Task: estimate the r²SCAN result for a Ga atom (bonded to 4 O at 1.82 to 1.85 Å) in amorphous form of InGaZnO4 (undefected host, quenched structure no. 2) (remark: such values missed their lab check; a learned potential made the glass; the sign means little, as η is near 1).
Answer: quadrupole coupling C_Q of ⁷¹Ga 11.3 MHz and field-gradient asymmetry η 0.94